DFT results

Compound & Space group & Case & Theory & Remark & ⟨d(Be–O)⟩ over 3 O neighbors of the defect Be [angstrom] \\
\hline
alpha-Al2O3 & R-3c & Be on Al's site, charge +2, C3 symmetry & PBEsol at r2SCAN's lattice & the ground state's spin is unsure & 1.587 \\